Q: What does OFR2 give for In substituting for Ta (12-fold site) in Ta3B2 in P4/mbm (1 in 18)?
A: The average DOS within approximately ±0.4 eV of the Fermi level is 0.295 states/eV per atom.

Task: estimate the rVV10 result for a selenium substitutional on astatine (SeAt) in GeBrAt in P3m1, No. 156 (substituted fraction x = 1/9).
Answer: substitutional energy 0.9 eV

Task: estimate the HSE12s result for Si4C in Imm2, No. 44.
Answer: average DOS within approximately ±0.4 eV of the Fermi level 0.036 states/eV per atom

Q: What does PET-OMat-S (machine-learned potential) give for NiRu3Y4 in I4/mmm, No. 139?
A: The formation energy from the elements is -0.3 eV/atom.

Task: estimate the SOGGA11 result for Zn substituting for Al (site 4 of 4) in Mo3Al8 in C2/m (1 in 24) (remark: doubtful: it includes the strain energy of another functional's geometry).
Answer: substitutional energy 0.8 eV

Task: estimate the DFT (LDA) result for In2B2PAs3 in Cm, No. 8.
Answer: calculated energy separation between the highest filled and lowest empty states 0.000 eV

Task: estimate the DFT (PBEsol) result for CuYSrS3 in P2_1/m, No. 11.
Answer: formation energy from the elements -1.7 eV/atom

Q: What does HSE03 give for NiRh2MgC in P4/mmm, No. 123?
A: The average DOS within approximately ±0.4 eV of the Fermi level is 0.187 states/eV per atom.

Task: estimate the BLYP result for the (100) surface of TaPt2Ni in Pmmn (6.6 Å film).
Answer: average DOS within approximately ±0.2 eV of the Fermi level 0.427 states/eV per atom

Task: estimate the DFT (PBEsol) result for a (001) slab of BaTeO4 (barium tellurate) in P2_1/c, No. 14 (13.5 Å thick film).
Answer: surface energy σ 0.5 J m⁻²

Q: What does DFT (r2SCAN) give for ZrY5N6 in C2/m, No. 12?
A: The shortest interatomic distance d_min is 2.322 angstrom.

Task: estimate the HSE03 result for a sulfur substitutional on fluorine (SF) in CuF3 (copper trifluoride) in R-3c, No. 167 (substituted fraction x = 1/24).
Answer: net magnetic moment of the simulation cell (spin only) 3 μB and largest local magnetic moment (spin contribution) 1.202 μB